DFT results

HfZr2TiN4 (P-6m2), W substituting for Ti, 1 in 4 by vdW-DF-cx → density of electronic states g(E) within roughly 0.4 eV on either side of the Fermi level 0.320 states/eV per atom
rhombohedral Al2Ga5Sb7 (R3m, no. 160), neutral gallium-on-antimony antisite defect (site 1 of 7), 42-atom cell by HSE06 hybrid DFT → calculated widest gap in the density of states around E_F 0.368 eV, calculated HOMO-LUMO energy gap ΔE_HL 0.000 eV
monoclinic Al2Cu2SSe3 (C2, no. 5) by MS-PBEl (remark: doubtful: it includes the strain energy of another functional's geometry) → ΔH_f -0.65 eV atom⁻¹
rhombohedral PtPbNi2O6 (R3, no. 146) by DFT-LDA → density of electronic states g(E) within roughly 0.4 eV on either side of the Fermi level 0.450 states/eV per atom, near-E_F spin polarization -25.67 %, maximum site-projected spin moment 1.100 μB